r2SCAN run on Ba2(AsO4)F (C2/m, monoclinic) finished: density ρ = 5.37 g/cc, energy relative to competing phases = 85 meV per atom, cohesive energy of the solid = 5.15 eV per atom
the RPA on the spins' coupling (on r²SCAN+U's orbitals) run on Ni14O13F2 (R-3m, rhombohedral) finished: E_AFM − EFM (RPA) = -106 meV per magnetic atom
r2SCAN run on Nb2W6Mn (P-3m1), (01-13) surface finished: surface energy = 3.4 J m-2
r²SCAN+U run on Y3MnO6 (P4/mmm, tetragonal) finished: density ρ = 5.35 g/cc, energy relative to competing phases = 206 meV per atom, D(EF) = 0.14 per eV per atom